DFT results

transition state of the gas-phase abstraction Rh(MeCp)(chd) + NH2 → Rh(cyclo[CH2CHCHCHCHCH])(MeCp) + NH3, doublet path; chd: 1,3-cyclohexadiene by ωB97X-D3(BJ) => d(C–H) of the breaking bond 1.32 Å, Mayer bond order of the breaking C–H bond 0.58, N···H separation in the nascent bond 1.40 Å, forming-bond N-H Mayer BO 0.37